Calculations on K on Ge's site in diamond-cubic Ge [Fd-3m] with DD-RSH-CAM (remark: an unsure finite-size correction; a charge may not be stable; not converged with the cell's size; unreliable, as a larger cell changes the relaxation energy greatly; this method missed its lab check on levels) yield a mean phonon energy (hole capture at charge -2) of 17 meV.
With DLPNO-CCSD(T)/CBS//B3LYP-D4 plus ωB97M-V/SMD solvation, we obtain for the aqueous cleavage of the Si-O bond of Si(OH)F2-OSiH3 (a cluster model of SiO2) by HCl (3 further explicit waters, etchant at 1 mol/L, its parts already together, an alternative to the lowest path found, associative path) (remark: this method missed its lab check) a Gibbs energy barrier at 25 °C (largest rise from the reactants or any minimum reached first) of 84.5 kJ/mol.
Calculations on interstitial carbon at the asymmetric 48.9° Σ51 boundary (1 -4 0)/(-10 -2 7) in body-centred cubic molybdenum (MLIP stability rank 117/123 (rank 1 most stable), solute coverage 0.81 atoms/nm²) with DFT-r2SCAN yield a shortest C-Mo distance of 1.93 Å, a Bader charge of the C solute of -1.54 e and a Voronoi volume of the C solute of 9.2 Å³.
With DFT (LDA), we obtain for Zn/Si co-substituted GaN in the layered hexagonal phase, kept flat, with cation-site fractions of 25% and 25%, respectively (zero pressure, one Ga24Zn12Si12N48 SQS) (remark: the same calculation in HSE06 missed its lab check) a theoretical band gap (counting any defect levels) of 1.16 eV.
Calculations on H2O adsorbed on the clean β-Si3N4(10-10) surface (molecular adsorption, coverage 0.76 nm⁻²) with RPA+rSE@PBEsol//r2SCAN+rVV10 (remark: not checked against measurements) yield an adsorption energy (negative if bound) of -1.37 eV.
Calculations on Ti in an interstitial position in monoclinic hafnium oxide (spin-polarized, total moment 1 μB at charge state +3 and 0 μB at charge state +2) with HISS (remark: the spin is unsure; a lower electronic state was found; such values missed their lab check) yield an emission width at 0 K (electron capture at charge +3) of 0.51 eV.
Calculations on gaseous nBuNH2 (name: butylamine) with ωB97X-D3(BJ) yield a zero-point energy of 4.105 eV.
With DFT-HSE06, we obtain for Mg in an interstitial position in bixbyite indium oxide [Ia-3, cubic] a distance from the Mg atom to its nearest neighbour, O (charge +2) of 2.10 Å.
Calculations on CCHCH2CCCHCHC(ads) on Ir(211) with r2SCAN+rVV10//rev-vdW-DF2 (remark: the same calculation in rev-vdW-DF2 missed its lab check) yield a formation energy (against CH4(g) and H2(g)) of 7.76 eV.
Calculations on single Rh adatom on a free-standing pristine 1H-WS2 monolayer (at its adsorption site) with r2SCAN+rVV10 (remark: this method missed its lab check) yield a distance from the sheet's mid-plane of 2.73 Å.
With r2SCAN on r2SCAN+rVV10 geometries, we obtain for a C atom (in C6H18HfN3; bonded to 3 H and N; one of 6 alike) of the adsorbed product of the step O-H* + Hf(NMe2)4 → O-Hf(NMe2)3* + HNMe2 on hydroxylated β-Ga2O3(010) at a terminal OH coverage of 5.8 nm⁻² and a bridging OH coverage of 5.8 nm⁻² (at a coverage of 0.73/nm²) (remark: the product may have lower forms) a Bader charge of C (ground state) of 0.37 e, a Bader charge of C (with the core hole, counting its charge) of -0.76 e, an adsorbate's gain of Bader electrons with the core hole (which overstates the charge transfer) of 0.15 and a range of the initial-state C 1s shifts over the like atoms (highest less lowest) of 0.59 eV.
Calculations on the gas-phase dissociative ionization e⁻ + AlCl2(SMe) → AlCl2 + SMe⁺ + 2 e⁻ with PBE0-D3(BJ)//ωB97X-D3(BJ) (remark: not checked against measurements) yield a thermochemical threshold energy at 0 K of 12.76 eV.
Calculations on tris(dimethylamino)(methyl)silane adsorbed on amorphous SiO2 with 4.1 OH per nm² (1.45 nm² cell) with ωB97M-V//r2SCAN+rVV10 (remark: not checked against measurements; one patch of a glass that a learned potential made; the slab has a lower form) yield a molecular adsorption energy (negative if bound) of -1.21 eV.
With rev-vdW-DF2//r2SCAN+rVV10, we obtain for the reaction RuCpEt(CO)2 → Ru(C5H5)Et(CO)* + CO* (RuCpEt(CO)2 = dicarbonyl(cyclopentadienyl)(ethyl)ruthenium) at a full inhibitor layer of (dimethylamino)trimethylsilane (bound by SiMe3(NMe2) → SiC5H14N* + ½ H2; 1.9 per nm²) on bare ruthenium(0001) (1.57 nm² supercell) (remark: not checked against measurements; the inhibitors move aside, over an unknown barrier) a reaction energy (from the separated reactants to the adsorbed products) of -1.95 eV.
Calculations on the gas-phase reaction HfH4 + H2S → HfH3(SH) + H2 with PBE0-D3(BJ) (remark: not checked against measurements; the reactants first form a complex; the barrier from the reactants' complex may be much higher) yield an activation enthalpy at 298 K (one step, from separated reactants) of -36.3 kJ/mol and an activation entropy at 298 K and 1 bar (one step, from separated reactants) of -112 J/(mol K).
With PBEsol on r2SCAN geometries, we obtain for the model's only W atom bonded to eight W and three O in the electrode in a stack of amorphous Al2O3 between W(110) electrodes with 6.2 more O per nm² (remark: atoms' shifts narrowly missed their lab check; one small model of the interface; the stack has a lower, rebuilt form) an initial-state W 4f binding-energy shift (relative to the mean line inside the electrode) of 0.67 eV.